Simulation summary

S2 Se1 Zn3 in R3m, rhombohedral; PET-OMat-S (machine-learned potential); atomic volume: 21.3 Å^3/atom